We ran BEEF-vdW on LaCePt8In2 [P-4m2] and found that its D(E) averaged from about 0.4 eV below to about 0.4 eV above E_F is 1.149 states/eV per atom.

When the La_W defect (12-fold site) in beta-W (3.12% La-doped) is calculated with HSE06 hybrid DFT, the D(E) averaged from about 0.4 eV below to about 0.4 eV above E_F is 0.432 states/eV per atom.

When La3ZnO6 [Cmc2_1] is calculated with r2SCAN meta-GGA, the D(E) averaged from about 0.4 eV below to about 0.4 eV above E_F is 0.896 states/eV per atom.

When Zr2Cu2GeSiSb2 [P-4m2] is calculated with vdW-DF-cx, the D(E) averaged from about 0.4 eV below to about 0.4 eV above E_F is 0.260 states/eV per atom.

We ran HSE06 hybrid DFT on the Pb_Ti defect (next to 4 Nb and 8 Si) in Ti2NbVSi4 [Pmmm] (25% Pb-doped) and found that its D(E) averaged from about 0.4 eV below to about 0.4 eV above E_F is 0.369 states/eV per atom.

We ran DFT (PBEsol) on Sc2PtRh7In6 [Pm] (remark: doubtful: the cells may differ in a second way, such as a distortion that only some of them made, so their differences needn't come from the stated change) and found that its D(E) averaged from about 0.4 eV below to about 0.4 eV above E_F is 0.344 states/eV per atom.

When MnFe3Co [I4mm] is calculated with DFT-LDA, the D(E) averaged from about 0.4 eV below to about 0.4 eV above E_F is 1.272 states/eV per atom, the degree of spin polarisation around E_F is 2.48 % and the largest local magnetic moment (spin contribution) is 2.434 μB.

We ran r²SCAN+SOC on GaBAsSb [Pmm2] and found that its D(E) averaged from about 0.4 eV below to about 0.4 eV above E_F is 0.053 states/eV per atom.

When BaPdAgSb2 [Cmme] is calculated with DFT (PBEsol), the D(E) averaged from about 0.4 eV below to about 0.4 eV above E_F is 0.363 states/eV per atom.

When Hf substituting for Ti (14-fold site) in Ti10Sn7 [P-31m] (1 in 20) is calculated with DFT (PBEsol), the D(E) averaged from about 0.4 eV below to about 0.4 eV above E_F is 0.876 states/eV per atom.

When Ti2RuNi2Al5 [P4/mmm] is calculated with BEEF-vdW, the D(E) averaged from about 0.4 eV below to about 0.4 eV above E_F is 0.618 states/eV per atom.

We ran HSE06 hybrid DFT on Sc2Zr2SeS5 [Pm] and found that its D(E) averaged from about 0.4 eV below to about 0.4 eV above E_F is 0.211 states/eV per atom and its ΔE_mix vs. P-6c2 ScZrSe3 and P-6c2 ScZrS3 is 2.799 meV per atom.